Calculated properties

| Crystal | Case | Functional | Remark | Result |
|---|---|---|---|---|
| tetragonal Hf0.5Zr0.5O2:Ce (P42/nmc, Ce at 6.25% of cations) | on a (111) polar-phase template at +2% epitaxial strain, in its own energetically favored orientation, one Hf15Zr15Ce2O64 quasirandom configuration | DFT-r2SCAN | the same calculation in r2SCAN+rVV10 missed its lab check; the tetragonal cell is distorted, and is tetragonal only on average | energy relative to the polar Pca21 film 20.3 meV per formula unit |
| a free-standing (112) film of 8 cation layers cut from tetragonal (P42/nmc) Hf0.5Zr0.5O2 | indexed on a 3.6 × 3.6 × 5.2 Å cell, Hf and Zr in alternate planes, at +3% biaxial strain, bare | one-shot HSE06 on r2SCAN+rVV10 orbitals and geometries | not checked against measurements; it may have no barrier to the lower form; only metastable | surface energy (mean of both faces, relative to the equally strained crystal) 1.49 J/m2; energy relative to the bulk monoclinic (P21/c) phase without strain 622.0 meV per cation |
| an antiparallel bilayer of GaSe-type AlTe on InSe in AbbA CbbC stacking | sites lettered from the bottom, anions in capitals, strained to a common lattice | optB86b-vdW | not checked against measurements | electrostatic potential step (vacuum above minus below) 174.6 mV; interlayer shear mode of rigid layers 14.3 cm-1; interlayer breathing mode of rigid layers 23.1 cm-1 |
| gas-phase reaction BiBr3 + H2O → BiBr2(OH) + HBr | - | CCSD(T)//PBE0-D3(BJ) | not checked against measurements | reaction enthalpy at 298 K 78.1 kJ/mol |